Simulation summary

According to r²SCAN molecular dynamics, the recoil ejection of OH from the surface of hydroxylated monoclinic HfO2(-111), with 2.3 terminal OH and 2.3 bridging OH per nm² (kick along the outward normal to the group OH as a whole, which has 1 O-Hf bond to the surface and whose O lies 0.57 Å below the highest atom, 1.31 nm² cell at 0 K, one trajectory after a recoil of 6.542 eV) has a PE gain (t = 6.45 fs) of 1.18 eV, a PE gain (t = 13.8 fs) of 2.57 eV, a PE gain (t = 22.34 fs) of 3.61 eV, a PE gain (t = 31.34 fs) of 4.35 eV, a PE gain (t = 41.84 fs) of 4.81 eV and a PE gain (t = 53.84 fs) of 5.05 eV.
At the rev-vdW-DF2 level, SiH(NMe2)3 adsorbed on TiN(111), with a full layer of O in the places of the next N (non-dissociative adsorption, θ = 1.08 nm⁻²) (remark: not checked against measurements; an idealized termination; at best metastable, as a reacted form is lower in r2SCAN+rVV10; a bond of the surface opens) shows an adsorption energy E_ads (negative = exothermic) of -1.28 eV.
According to rev-vdW-DF2, an ordered monolayer of the thiol C11H22S (R-SH → RS* + ½ H2, R = undec-10-enyl) on bare Ru(0001) substrate (packing density 4.54 molecules/nm², 2 per supercell) (remark: this kind of calculation missed its lab check) has an adlayer thickness from the outermost atom of the uncoated surface to that of the adsorbates, disregarding hydrogen of 12.9 Å.
At the DFT-LDA level, Al-doped ferroelectric HfO₂ (Pca21, 6.25% cation substitution, 1.56% of O sites vacant for charge compensation) with dopants filling adjacent (001) cation planes one after another (zero stress, Hf₃₀Al₂O₆₃ supercell, homogeneous polarization switching via the tetragonal phase) (remark: not checked against measurements; the tetragonal structure is distorted) shows a polarization switching barrier of 72.8 meV per formula unit, a reaction energy of polarization switching, E_final − E_initial, without dopant rearrangement of 42.7 meV per formula unit and a ferroelectric polarization P_s along c, half of the total reversal 2P_s of 51.0 μC/cm².